Compound, Symmetry, System, Theory, Result
orthorhombic MnFe2Co (110) surface, Pmm2, 7.9 Å thick film, r2SCAN, surface energy per unit area 2.40 J/m^2
hexagonal Y3PdIn2Al3 (10-10) surface, P-62m, 12.3 Å thick film, HISS, mean density of states in a window of roughly ±0.2 eV centred on E_F 0.465 states/eV per atom
trigonal Hf6N2O, P-31m, "P_N, 1-in-6 replacement", HSE06, mean density of states in a window of roughly ±0.4 eV centred on E_F 0.457 states/eV per atom
monoclinic NbB3, C2/c, "W_Nb, 8.33% W substitution", PBEsol, mean density of states in a window of roughly ±0.4 eV centred on E_F 0.245 states/eV per atom
NbTi5C6, P-3m1, "W substituting for Ti (site 1 of 3), 1 in 20", r2SCAN+D3(BJ), mean density of states in a window of roughly ±0.4 eV centred on E_F 0.239 states/eV per atom
tetragonal Ta4V3Rh, P4/mmm, "W_Ta, 1-in-16 replacement", PBEsol, mean density of states in a window of roughly ±0.4 eV centred on E_F 1.031 states/eV per atom
orthorhombic Sr2Pd2Ga (100) surface, Fdd2, 10.1 Å thick film, r2SCAN, work function φ 2.92 eV
Mn2Bi3, R-3c, "(0001) surface, 8.7 Å film", PBEsol, mean density of states in a window of roughly ±0.2 eV centred on E_F 0.785 states/eV per atom; spin polarisation in the vicinity of the Fermi level -8.48 %; largest atomic spin magnetic moment 3.845 Bohr magnetons
monoclinic Cd2Zn4S5Se, Pm, -, DD-RSH-CAM, computed maximum gap around the Fermi energy 3.155 eV; computed energy of the lowest unoccupied state relative to the highest occupied state 3.155 eV
Ti5Ru6As, -, "film, in (001) orientation,, approximately 13 Å thick, indexed in the ordered unit cell, with V on the outermost Ti sites", PBEsol, total magnetic moment per atom 0.05 μB per atom
monoclinic NbTi5O12, C2/m, "V_O^× (site 1 of 5), 36-site supercell", r2SCAN, mean outward relaxation of the nearest neighbours around the defect 0.367 Å; maximum atomic displacement in the host lattice 0.420 Å
tetragonal BaCaSb (101) surface, P4/nmm, 12.9 Å thick film, r2SCAN+SOC, computed VBM–CBM gap 0.00 eV